Calculations on C$_{2}$SiTi (P3m1, No. 156) with GGA-PBEsol yield a direction-averaged hole mass m$_{h}$ (harmonic mean) of 1.561 m0, an arithmetic mean of the Voigt and Reuss shear moduli of 75.43 GPa, a VRH Young's modulus of 199.8 GPa, a C11 of 339.8 GPa and a C12 of 119.6 GPa.